monoclinic hafnium oxide, S_O–Liᵢ complex by r2SCAN (remark: some electrons of S_O–Li_i(0) may be the host's own; a level of S_O–Li_i may be missing) -> (1+/0) donor level above the valence band 4.42 eV
monoclinic zirconia [P2₁/c], F_O–Fᵢ complex by PBE0 (remark: F_O–F_i(+2) can rearrange into a lower defect; F_O–F_i can rearrange into a lower defect; F_i(+1) can rearrange into a lower defect; F_i can rearrange into a lower defect) -> binding energy of the complex ((F_O–Fᵢ)•• formed from F_O• + Fᵢ•, energy released on pairing) -0.05 eV